Simulation summary

Pt4SSe7 [P3m1], Rh substituting for Pt (site 4 of 4), substitution level 1/12 / HSE06+D3(BJ) / average DOS within approximately ±0.4 eV of the Fermi level: 0.098 states/eV per atom